Calculated properties

According to r2SCAN, an In atom (with a share of the trapped electrons; neighbours O at 2.12, 2.14, 2.20 and 2.25 Å; H at 1.80 Å; nearest metal In at 3.10 Å; 1.8 Å from the defect) at an O vacancy with one H 2.6 Å away (charge -1; as H on metal; the missing O was bonded to 2 In and 1 Ga; the metals nearest to the vacant site are Ga at 1.6 Å, In at 1.9 Å, In at 2.0 Å, Ga at 3.6 Å and In at 3.7 Å) in a-InGaO (In:Ga = 1:1) (remark: such values missed their lab check, which had only other elements; a learned potential made the glass; metals trap two of the electrons, and in HSE06 such forms are almost never as stable as charge +1) has a ¹¹⁵In quadrupolar coupling constant C_Q of -291 MHz and an asymmetry parameter η of the electric field gradient tensor of 0.66. At the r2SCAN level, the (N_O–V_O) defect complex in θ-aluminum(III) oxide (lowest-energy state along the hop path) (remark: a rival form or path lies close; not checked against measurements) shows a lowest of the three principal elastic dipole components, charge -1, Fermi level pinned to the VBM (positive = lattice dilation) of -2.0 eV, an intermediate principal value of the elastic dipole tensor (positive = expansive) for charge state -1, Fermi level at the VBM of 2.1 eV and a most positive principal value of the elastic dipole tensor for charge state -1, Fermi level pinned at the VBM (positive for an expansive defect) of 5.2 eV. According to r2SCAN+rVV10//rev-vdW-DF2, Ti(N(CH3)2)2(HCl)N adsorbed on N/Ti-terminated TiN(100) (remark: the same calculation in rev-vdW-DF2 missed its lab check; some starts fell apart, so it may be short-lived) has a ΔE_form, energy zero set by solid Ti and CH4, NH3, HCl and H2 gases of 0.38 eV. According to HSE06, Ca on Ga's site next to Ti on Ga's site in β-Ga2O3 [C2/m] (in its lowest form at each charge) (remark: the supercell may bias an open shell's anisotropy; not checked against measurements) has a defect level E(+1/0) − E_v, hydrostatic strain with ΔV/V₀ = -1.5% of 0.487 eV, a defect level E(+1/0) − E_v, hydrostatic strain with ΔV/V₀ = +1.5% of 0.510 eV, a thermodynamic transition level ε(+1/0) relative to the valence band maximum under +2% biaxial strain in the (001) plane of 0.406 eV, a CTL (+1/0) referenced to the valence band edge at -1% strain, uniaxial loading along [100] of 0.496 eV and a CTL (+1/0) referenced to the valence band edge at +1% strain, uniaxial loading along [100] of 0.491 eV. At the HSE06//r2SCAN+rVV10 level, the removal of one surface atom as SiI2(g) on Si(110), with one H on each top Si atom, after replacing 7.2 H per nm² by I (1.25 nm² cell) (remark: not checked against measurements; a rebuilt layer, which a real surface needn't reach; an upper bound) shows an E_removal (easiest site found, any ligands from the surface) of 3.49 eV. At the r2SCAN level, ZnO in the P63mc structure containing 8.8×10²⁰ cerium impurities per cubic centimeter on 2.08% of the zinc lattice positions (periodic array of neutral dopants, at the undoped r2SCAN lattice, a competing form, site symmetry 3m) (remark: not checked against measurements) shows an energy relative to the preferred form with site symmetry m of 0.21 eV, an avg. NN bond length at the Ce atom of 2.212 Å, a shortest bond length around Ce of 2.201 Å, a length of the longest bond between cerium and its nearest neighbours of 2.247 Å, a Ce off-center displacement of 0.09 Å and a magnetic moment per dopant atom of 0.84 μ_B. According to optB88-vdW//rev-vdW-DF2, the reaction Zr(cyclo[CCHCHCHCH])* → Zr* + cyclo[CCHCHCHCH]* on Al-terminated D023-ZrAl3(110) (remark: this method puts whole depositions too far uphill) has a ΔE_rxn (species adsorbed separately) of 1.63 eV. At the HISS level, oxygen vacancy near the a-Al2O3/a-SiO2 interface (in a-Al2O3 3.2 Å from interface 2, at a site bound to 3 Al, Fermi energy at the a-Al2O3 valence-band edge, against the isolated O2 molecule) (remark: one site in one model; not checked against measurements) shows a formation energy, charge state 0 of 6.66 eV and a formation energy, charge state -1 of 13.23 eV. According to RPBE at r2SCAN's lattice, Be_C in 4H-carborundum [P6_3mc, no. 186] (4H polytype, charge -1, C1 but nearly C3v symmetry) has a mean separation of the defect's beryllium atom from 4 neighbouring silicon atoms of 1.990 Å. According to PBEsol on HSE06 geometries, Ni_Hf in hafnium(IV) silicate [I4_1/amd, no. 141] (charge -1, spin 3/2, about Cs symmetry, nucleus: O with 1 Si at 1.62 Å and 1 Hf at 2.09 Å, 2.35 Å from the atom with the most spin) has an isotropic ¹⁷O HFCC of -12.6 MHz, a uniaxial hyperfine constant b of the oxygen-17 nucleus (A∥ = a + 2b) of -8.55 MHz, an eQV_zz/h at the ¹⁷O nucleus of 3.63 MHz and a net unpaired spin inside the atomic Voronoi polyhedron of 0.154 electrons. At the LAK on r2SCAN geometries level, an O atom (bonded to 2 In and 2 Ga; 3.82 Å from the defect) at interstitial H (charge +1; as a hydroxyl; nearest metals In at 2.5 Å, In at 2.7 Å, Ga at 2.7 Å, In at 2.7 Å and In at 2.9 Å) in a-InGaO (In:Ga = 2:1) (remark: such values missed their lab check; a learned potential made the glass) shows a NQCC C_Q for ¹⁷O of -1.86 MHz. At the PBEsol level, wurtzite Al0.67Sc0.33N with Ca on 8.33% of the cation sites and Si on 8.33% of the cation sites (stress-free, one quasi-random Al24Sc16Si4Ca4N48 cell, uniform polarization reversal through the layered hexagonal structure) (remark: not checked against measurements) shows a polarization switching barrier of 83.0 meV per formula unit, an end-point energy difference of the switching path (final minus initial) at fixed dopant arrangement of 6.1 meV per formula unit and a c-axis spontaneous polarization, half the polarization change on switching of 106.5 μC/cm². At the RPBE at r2SCAN's lattice level, the (Al_Ge–H_i) defect complex in rutile germanium(IV) oxide [P4_2/mnm, no. 136] (defect charge 0, C1 point symmetry) shows a H-O bond distance at the defect site of 0.993 Å, a H···O distance from the defect H atom to the nearest acceptor it points toward of 1.906 Å and a mean separation of the defect's aluminum atom from 4 neighbouring oxygen atoms of 1.863 Å. According to DD-RSH-CAM, Ru_Si in silicon carbodiimide nitride [Aea2, no. 41] has a r_min(Ru–N), charge state q = -4 of 2.08 Å and an off-center displacement of Ru (charge state -4) of 0.68 Å. According to r2SCAN ΔSCF on r2SCAN+rVV10 geometries, a Cl atom (bonded to Hf of the surface) of the adsorbed product of the step TiCl3* → TiCl2* + Cl* (earlier: TiCl4 dissociates at its bond to Cl) on clean m-HfO2(-111) (at a coverage of 0.76/nm²) (remark: not checked against measurements; the product may have lower forms) has a Cl 2p3/2 core-electron binding energy shift (ΔCEBE) relative to Cl bound to Ti in an isolated TiCl4 molecule of -2.67 eV, an initial-state term of ΔE_B(Cl 2p3/2) relative to Cl attached to Ti in TiCl4 gas of -1.61 eV and a final-state component ΔE_final of the Cl 2p3/2 shift from Cl bonded to Ti in TiCl4 gas of -1.06 eV. At the level of a mean-field microkinetic model on optB88-vdW//rev-vdW-DF2 (worse than guessing on published processes), thermal ALD of Mo on Mo(111) from Mo(C6H6)2, then O3 (doses: 10 Pa for 2 s then 100 Pa for 10 s, with 5 s purges) (remark: this model missed its lab check; the growth of metal is probably false, as such processes give oxides; the model has no sink for the precursor's carbon, so any that stays limits growth; saturation is unsure, as dense layers rebuild the surface; self-limited growth) shows a net Mo atom uptake per ALD cycle at 400 °C of 1.8 atoms/nm². According to r2SCAN with half a core hole, an O atom (of a hydroxyl; neighbours Zn at 1.97 Å (which has 5 O), Zn at 2.05 Å (5 O), Zn at 2.09 Å (5 O); H at 0.969 Å; 0.97 Å from the defect) at interstitial H (charge +1; as a hydroxyl; nearest metals Zn at 2.4 Å, Zn at 2.5 Å, Zn at 2.5 Å, Zn at 2.6 Å and Zn at 2.6 Å) in a-InZnO (In:Zn = 1:5) (convolved with a 1 eV broadening function, energies calibrated on the observed peak of ZnO) (remark: not checked against measurements; a learned potential made the glass; includes a lasting rearrangement of the glass) has an O K-edge XAS peak cross-section (1st of 2 peaks) of 1.61 Mb and an absolute height of the 2nd of 2 peaks in the oxygen K-edge absorption spectrum of 0.75 Mb. At the HSE06 on r2SCAN geometries level, an O atom (bonded to 1 In, 1 Ga and 2 Zn; 2.84 Å from the defect) at an O vacancy with one H 2.6 Å away (charge -1; as H on metal; the missing O was bonded to 2 In and 1 Zn; the metals nearest to the vacant site are In at 1.5 Å, In at 1.9 Å, Zn at 3.3 Å, Zn at 3.4 Å and Zn at 3.5 Å) in low-density amorphous InGaZnO4 (5.53 g/cm³) (remark: such values missed their lab check; a learned potential made the glass; the structure isn't a minimum in HSE06; metals trap two of the electrons, and in HSE06 such forms are almost never as stable as charge +1; the sign means little, as η is near 1) shows a NQCC C_Q for ¹⁷O of -2.32 MHz. According to r2SCAN ΔSCF on HSE06 geometries, a Ga atom (bonded to 3 O at 1.93 to 2.13 Å; 1.5 Å from the defect's centre; 3.8 Å into the β-Ga2O3 from the interface) at an O vacancy (charge 0; 3.1 Å into the β-Ga2O3 from the interface) in a stack of amorphous-Al2O3/β-Ga2O3(-201) stack (remark: atoms' shifts narrowly missed their lab check; one small model of the interface; the glass has partly ordered) has a Ga 2p CLS vs. the mean Ga 2p line in pristine β-Ga2O3 of -1.00 eV. According to a mean-field microkinetic model on optB88-vdW//rev-vdW-DF2 (worse than guessing on published processes), thermal ALD of NiAl on Al-terminated NiAl(100) using Ni(iPr-amd)2, Al(CH3)2Cl and H2 dosed in that order (doses: 10 Pa for 2 s then 100 Pa for 10 s then 100 Pa for 10 s, with 5 s purges, iPr-amd: N,N'-diisopropylacetamidinate) (remark: this model missed its lab check; the model has no sink for the precursor's carbon, so any that stays limits growth; the cycles deposit an excess of the co-reactant's metal, with solid AlN favoured; the co-reactant alone keeps depositing its own metal) has a net Al atom uptake per ALD cycle at 400 °C of 3.0 atoms/nm² and a net Ni atom uptake per ALD cycle at 400 °C of 0.00 atoms/nm². According to RPBE-D3//r2SCAN+rVV10, WF6 on a GaAs(110) slab terminated by one OH per top Ga atom and one H per top As atom (coverage 0.74 per nm², reacted: WOF6 (with O from the surface, on Ga)) (remark: not checked against measurements; the surface is metastable, as it has a lower form; other products may be lower) has an energy change on reactive adsorption of the gas-phase molecule (negative if exothermic) of -0.94 eV. According to r2SCAN on PBEsol geometries, randomly distributed Sb_Ir substitutional defects in iridium [Fm-3m, no. 225] (defect-to-lattice-site ratio 2.9:100) has an approximate percentage of the projected density of states at E_F on Ir atoms of 100 % and an approximate percentage of the projected density of states at E_F on Sb atoms of 0.0 %. At the rev-vdW-DF2 level, the decomposition of Ti(CH3)Cl3* into Ti(CH2)Cl3* and H* over Si/Ti-terminated TiSi2(131) in the C54 phase (lattice constants ordered a < b < c) (remark: a lower path, on which other bonds change too, may exist; it probably has a faster way to split) shows a breaking C-H bond distance at the TS of 1.85 Å, a TS imaginary mode frequency with a frozen slab (absolute value) of 861 cm-1, a net atomic Bader charges summed over the adsorbate in the transition state of -1.30 e and a ZPE correction to E_a,fwd of -0.21 eV. At the r2SCAN+rVV10 level, the band of the symmetric Ge-B stretch of BH2 bonded to two Ge (one mode per cell) at the reacting site after the step B2H6(g) → BH3* + BH3(g) (at two bonded surface atoms (bare Ge and bare Ge)) on otherwise H-saturated Ge(110) surface (cell area 1.4 nm²) (remark: not checked against measurements; the product may have lower forms) shows a per-cell infrared absorption intensity for light polarized normal to the surface of 0.4 km/mol.